Computed values

We ran LDA on a (001) thin film of PdAu2 (about 12 Å thick, with Ag for the outermost Au) and found that its WF is 4.82 eV. When an ultrathin sheet of GaS (gallium(II) sulfide) (space group #166) (2 layers) is calculated with r2SCAN+D3(BJ), the mean nearest-neighbor separation is 2.329 angstrom, the vertical height h between the lowest and highest atoms is 12.34 angstrom and the mean layer spacing is 7.763 angstrom. When CrSi2 (P6222) is measured, the work function is 3.78 eV. When the (110) surface of CrSi2 (space group I4/mmm) (8.7 Å film) is calculated with PW91 (remark: doubtful), the WF is 4.21 eV. When PtNi2Si3 (space group #115) is calculated with PET-OMat-S (machine-learned potential), the V/N is 13.9 Å³/atom. We ran LDA on an ultrathin sheet of ordered Hf0.5Zr0.5S2 (space group #12) (2 layers) and found that its harmonic mean of the directional hole effective masses is 0.234 mₑ. When a neutral tin-on-iodine antisite defect (Sn_{I}) in Cs2SnI6 (cesium hexaiodostannate) (space group #225) (36-atom cell, from the pure elements) is calculated with r²SCAN, the formation energy is 1.20 eV. When ordered Cd0.2Hg0.4Zn0.4Te(010) surface (space group #44) (8.9 Å film) is calculated with PBEsol, the surface energy σ is 0.23 J/m2. When a neutral magnesium vacancy (V_{Mg}) (site 2 of 3) in ordered Mg0.375Cd0.125Zn0.5O (space group #6) (32-atom cell) is calculated with PBE, the average outward breathing displacement of the defect's nearest neighbours is 0.323 angstrom and the displacement d_max of the most displaced host atom is 0.514 angstrom. When alpha-copper metavanadate(100) surface (13.3 Å film) is calculated with vdW-DF-C09 (remark: doubtful), the net magnetization is 0.04 μ_B/atom. We ran PBEsol on MgZn4S2O3 (space group Cm) and found that its V/N is 14.5 Å³/atom. We ran PBE+D3 on HgCd2S2Se(11-20) surface (space group #156) (8.4 Å film) and found that its VBM depth below vacuum is 5.69 eV. When ordered CdS0.5Se0.5 (space group #156) is calculated with PBE, the V/N is 27.7 Å³/atom. When an oxygen-for-nitrogen substitution (O_{N}) (next to 4 Ta and 2 W) in TaWN2 (space group #25) (6.25% O) is calculated with TPSS, the DOS within ~0.4 eV of E_F is 0.389 states/eV per atom. When Ta2PdS6 (space group #12) is calculated with LDA, the formation energy is -1.07 eV/atom. When CaAgP(10-10) surface (space group #189) (12.0 Å film) is calculated with PET-MAD-S 1.6+D3(BJ) (machine-learned potential), the surface energy σ is 1.35 J/m2. When an ultrathin sheet of Cd2ZnCl6 (space group #12) (2 layers) is calculated with LDA, the VBM depth below vacuum is 8.16 eV.